Within rev-vdW-DF2, MoCp2Cl2 adsorbed on Mo(110) precovered with 9.1 NH per nm² (1.75 nm² cell) (remark: the layer rearranges into a higher form than its reference, and a lower one may exist; an adsorbed state may be short-lived; the layer has a lower arrangement that the search missed) is found to have an adsorbate net charge from Bader charge analysis of -1.00 e, a work function shift upon adsorption of 0.19 eV and a highest harmonic wavenumber of the adsorbate of 3155 cm⁻¹.
CH2CH2OH adsorbed on the (111) face of rhodium after preadsorption of 1.9 C5H4CH3 groups per nm² (1.57 nm² of surface per periodic cell) was studied in rev-vdW-DF2, where its adsorbate net charge from Bader charge analysis equals -0.18 e, its work function shift upon adsorption equals -0.11 eV and its highest harmonic wavenumber of the adsorbate equals 3453 cm⁻¹.
the Cl adatom on Si-terminated tetragonal MoSi2(112) at an initial I coverage of 5.6 nm⁻² (1.24 nm² of surface per periodic cell) was studied in rev-vdW-DF2 (remark: the surface itself rearranges; the search may have missed a lower arrangement of the layer), where its adsorbate net charge from Bader charge analysis equals -0.74 e, its work function shift upon adsorption equals -0.06 eV and its highest harmonic wavenumber of the adsorbate equals 314 cm⁻¹.
Ir(C2H4)2Cp adsorbed on Ir(211) precovered with 4.4 CO per nm² (1.82 nm² of surface per periodic cell) was studied in rev-vdW-DF2, where its adsorbate net charge from Bader charge analysis equals -0.16 e, its work function shift upon adsorption equals -1.03 eV and its highest harmonic wavenumber of the adsorbate equals 3111 cm⁻¹.
NiCp adsorbed on Si-terminated NiSi2(111) precovered with 15.6 Ni per nm² (1.15 nm² of surface per periodic cell) was studied in rev-vdW-DF2, where its adsorbate net charge from Bader charge analysis equals -0.02 e, its work function shift upon adsorption equals -0.58 eV and its highest harmonic wavenumber of the adsorbate equals 3155 cm⁻¹.
COOH adsorbed on Ru(10-15) precovered with 1.8 PhEt per nm² (1.69 nm² cell, PhEt: ethylbenzene) was studied in rev-vdW-DF2, where its adsorbate net charge from Bader charge analysis equals -0.51 e, its work function shift upon adsorption equals 0.24 eV and its highest harmonic wavenumber of the adsorbate equals 3510 cm⁻¹.
Within rev-vdW-DF2, SiCl3 adsorbed on Si-terminated Mo3Si(110) precovered with 4.4 Cl per nm² (1.35 nm² of surface per periodic cell) is found to have an adsorbate net charge from Bader charge analysis of -0.44 e, a work function shift upon adsorption of 0.22 eV and a highest harmonic wavenumber of the adsorbate of 490 cm⁻¹.
Within rev-vdW-DF2, AlCl adsorbed on Al/Rh-terminated RhAl(110) precovered with 5.9 Cl per nm² (1.01 nm² cell) (remark: an adsorbed state may be short-lived) is found to have an adsorbate net charge from Bader charge analysis of 0.96 e, a work function shift upon adsorption of 0.09 eV and a highest harmonic wavenumber of the adsorbate of 562 cm⁻¹.
Within rev-vdW-DF2, CH3CH(CH3)O adsorbed on Pt(111) is found to have an adsorbate net charge from Bader charge analysis of -0.32 e, an adsorbate-induced work function change, one adsorbate per 1.29 nm² of -0.74 eV and a highest harmonic wavenumber of the adsorbate of 3018 cm⁻¹.